Computed values

Task: estimate the r²SCAN + Landauer transport result for F at the Σ5 (310)[001] symmetric tilt grain boundary in fcc Ir (substitutional solute on the Ir site, 4.28 atoms nm⁻²) (remark: this method missed its lab check on pure metals' clean boundaries; the solute changed the boundary's structure; the functionals differ widely on the added resistance; may not be converged).
Answer: ΔRA relative to the clean boundary 0.084 fΩ m², AR 0.873 fΩ m², average reflection probability R 64.1 % and conductance per area from the Landauer formula 0.7341 ×10¹⁵ S/m²

Q: What does r²SCAN+rVV10 give for a free-standing (011) film of 8 cation layers cut from polar orthorhombic (Pca21) HfO2 (polar axis c, with 2 × (F⁻ added on the positive face and O replaced by F on the negative face) per 37 Å² cell) (remark: not checked against measurements; it may have no barrier to the lower form; only metastable)?
A: The cation layer 7 effective coordination number (layers numbered from the +P face) is 6.5 and the cation layer 8 effective coordination number (layers numbered from the +P face) is 4.8.